First-principles data

r2SCAN + T-matrix and Boltzmann transport run on β-silicon nitride in P6_3/m, Zn interstitial (Zn_{i}), charge +2, no free-carrier scattering, 1e20 defects/cm³, averaged over directions (remark: this method missed its lab check on dopants that give free carriers; the defect's scattering is probably a little low; this method makes the pure crystal's conductivity far too high; rough, as an atom is too loosely held to be harmonic) finished: increase in inverse thermal conductivity at 300 K = 2.8 m K/kW